DFT results

We ran MS0 on the potassium lithium arsenide KLi2As (R3m) (remark: doubtful) and found that its harmonic mean of the directional hole effective masses is 0.543 m₀.